DFT results

* a-InGaZnO4 at a low density of 5.24 g/cm³, H atom (neighbours Ga at 1.61 Å (which has 3 O), In at 2.25 Å (5 O); nearest O at 2.68 and 2.69 Å; H at 2.23 Å) at an O vacancy holding two H (charge 0; as two H on metals; the missing O was bonded to 2 In and 1 Ga; nearest metals Ga at 1.8 Å, In at 2.3 Å, In at 2.4 Å, Ga at 3.2 Å and Ga at 3.4 Å): DFT (r2SCAN) (remark: such values missed their lab check, which had only other elements; a learned potential made the glass) quadrupole coupling C_Q of ²H 0.071 MHz, field-gradient asymmetry η 0.12